BEEF-vdW on rev-vdW-DF2 geometries predicts that an ordered monolayer of the thiol C8H18S (R-SH → RS* + H*, R = octyl, H* on a surface anion) on bare anatase TiO2(101) (remark: not checked against measurements; a small difference, which magnifies errors; at one density or more, protons moved, so the layer isn't quite the equation's product) has a differential reaction energy per molecule from 2.58 to 3.45 molecules/nm² (negative = favorable) of -0.8 eV and a differential reaction energy per molecule from 3.45 to 5.17 molecules/nm² (negative = favorable) of -0.2 eV.
ωB97M-V//r2SCAN+rVV10 predicts that an inhibitor layer of butylphosphonic acid (bound by BuPO3H2 + OH* → PC4H10O3* + H2O) on amorphous MoO3 with 4.1 × 10¹⁴ OH/cm² (model of Mo native oxide) (1.46 nm² cell) (remark: r2SCAN+rVV10 missed its lab check on layers' densities and losses; one patch of a glass that a learned potential made; sensitive to the site; some protons have moved) has an incremental reaction energy per molecule from 0 to 0.7 molecules per nm² of -0.83 eV, an incremental reaction energy per molecule from 0.7 to 1.4 molecules per nm² of -0.93 eV, an incremental reaction energy per molecule from 1.4 to 2 molecules per nm² of -1.11 eV, an incremental reaction energy per molecule from 2 to 2.7 molecules per nm² of -0.11 eV and an incremental reaction energy per molecule from 2.7 to 3.4 molecules per nm² of -0.97 eV.
optB88-vdW on rev-vdW-DF2 geometries predicts that an ordered monolayer of the thiol C18H38S (R-SH → RS* + H*, R = octadecyl, H* on a surface anion) on bare AlN(10-10) (remark: not checked against measurements; a small difference, which magnifies errors) has a differential reaction energy per molecule from 2.59 to 3.24 molecules/nm² (negative = favorable) of -4.9 eV and a differential reaction energy per molecule from 3.24 to 4.32 molecules/nm² (negative = favorable) of -5.2 eV.
rev-vdW-DF2//r2SCAN+rVV10 gives an inhibitor layer of trimethoxy(propyl)silane (bound by Si(nPr)(OMe)3 → SiC5H13O2* + CH2O* + ½ H2) on W(110) (clean surface) (1.48 nm² cell) (remark: r2SCAN+rVV10 missed its lab check on layers' densities and losses; its electronic state is in doubt) an incremental reaction energy per molecule from 1.3 to 2 molecules per nm² of -1.02 eV and an incremental reaction energy per molecule from 2 to 2.7 molecules per nm² of 1.18 eV.
optB88-vdW on rev-vdW-DF2 geometries predicts that an ordered monolayer of the phosphonic acid C2H7O3P (R-PO(OH)2 → RPO3H* + ½ H2, R = ethyl) on clean TiN(100) surface (remark: not checked against measurements; a small difference, which magnifies errors) has a differential reaction energy per molecule from 3.20 to 3.74 molecules/nm² (negative = favorable) of -2.9 eV and a differential reaction energy per molecule from 3.74 to 4.48 molecules/nm² (negative = favorable) of -3.6 eV.
HSE06-D3(BJ)//r2SCAN+rVV10 gives an inhibitor layer of pivalic acid (bound by tBuCOOH + OH* → C5H9O2* + H2O) on amorphous HfO2 with 6.7 OH per nm² (1.19 nm² cell) (remark: r2SCAN+rVV10 missed its lab check on layers' densities and losses; one patch of a glass that a learned potential made) an incremental reaction energy per molecule from 0 to 0.8 molecules per nm² of -0.70 eV, an incremental reaction energy per molecule from 0.8 to 1.7 molecules per nm² of -0.99 eV, an incremental reaction energy per molecule from 1.7 to 2.5 molecules per nm² of -0.82 eV, an incremental reaction energy per molecule from 2.5 to 3.3 molecules per nm² of -0.70 eV and an incremental reaction energy per molecule from 3.3 to 4.2 molecules per nm² of 0.61 eV.
optB88-vdW on rev-vdW-DF2 geometries gives an ordered monolayer of the amine C10H6F17N (R-NH2 → RNH2*, R = 1H,1H,2H,2H-perfluorodecyl) on adsorbate-free Cu(111) surface (remark: not checked against measurements; a small difference, which magnifies errors) a differential reaction energy per molecule from 2.60 to 3.04 molecules/nm² (negative = favorable) of -2.6 eV and a differential reaction energy per molecule from 3.04 to 3.64 molecules/nm² (negative = favorable) of -1.1 eV.
RPBE//r2SCAN+rVV10 predicts that an inhibitor layer of 1-hexene (bound by BuCHCH2 → C6H11* + ½ H2) on Ru(0001) (clean surface) (1.57 nm² cell) (remark: r2SCAN+rVV10 missed its lab check on layers' densities and losses) has an incremental reaction energy per molecule from 0 to 0.6 molecules per nm² of 0.03 eV, an incremental reaction energy per molecule from 0.6 to 1.3 molecules per nm² of 0.13 eV, an incremental reaction energy per molecule from 1.3 to 1.9 molecules per nm² of 0.14 eV, an incremental reaction energy per molecule from 1.9 to 2.5 molecules per nm² of 0.29 eV, an incremental reaction energy per molecule from 2.5 to 3.2 molecules per nm² of 0.29 eV and an incremental reaction energy per molecule from 3.2 to 3.8 molecules per nm² of 0.85 eV.